Calculated properties

## NaRuS2 (space group #164)
DFT-HSE06 results
bulk modulus: 74 GPa

## Mg2CdZnO4 (space group Pm)
DFT-PBEsol results
bulk modulus: 121 GPa

## TaTiMo5Pd (space group #71)
PET-OMat-S (machine-learned potential) results
bulk modulus: 210 GPa

## Rb5CuAs2 (space group #166)
MACE-MPA-0 (machine-learned potential) results
bulk modulus: 15 GPa

## MnFe3Co3 (space group #42)
MEAM (force field) results
bulk modulus: 194 GPa

## InNbF8 (space group #38)
PET-MAD-S 1.6+D3(BJ) (machine-learned potential) results
bulk modulus: 46 GPa

## PbH2S2 (space group #164)
r2SCAN+rVV10 results
bulk modulus: 20 GPa

## Cu9Hg2Ge (space group #123)
DFT-r2SCAN results
bulk modulus: 137 GPa

## Y6C2N (space group C2/m)
SevenNet-l3i5 (machine-learned potential) results
bulk modulus: 73 GPa

## TiWMoCo (space group Imm2), on the lattice of TiNbMoCo
DFT-r2SCAN results
bulk modulus: 201 GPa

## Nb2Pb (space group #139)
PET-MAD-S 1.6 (machine-learned potential) results
bulk modulus: 130 GPa

## Ag2I4BrCl (space group Pm)
PET-OMAD-S+D3(BJ) (machine-learned potential) results
bulk modulus: 19 GPa

## Fe7Ni (space group #47)
MACE-MPA-0 (machine-learned potential) results
bulk modulus: 194 GPa

## NbV2Sb (space group #40)
DFT-PBEsol results
bulk modulus: 186 GPa

## Fe4Pd3 (space group #139)
MACE-MPA-0 (machine-learned potential) results
bulk modulus: 158 GPa

## HfMoSe3Te (space group P3m1)
r2SCAN+rVV10 results
bulk modulus: 37 GPa